First-principles data

Formula	System	Theory	Remark	Result
surface-bound CH3CH2C on aluminum-terminated θ-CuAl2(001)	-	RPBE//rev-vdW-DF2	the same calculation in rev-vdW-DF2 missed its lab check	formation energy ΔE_f with respect to gaseous CH4 and H2 2.76 eV
SiF3 on the Si-precovered (7.3 atoms nm⁻²), Si-terminated tetragonal MoSi2(112) surface	1.24 nm² of surface per periodic cell	r2SCAN+rVV10//rev-vdW-DF2	the same calculation in rev-vdW-DF2 missed its lab check on clean surfaces; the surface itself rearranges; the layer rearranges into a lower form than its reference; the search may have missed a lower arrangement of the layer	formation energy referenced to gas-phase HF, SiH4 and H2 -4.99 eV; change in adsorption energy relative to the clean surface (positive = weaker binding) -0.05 eV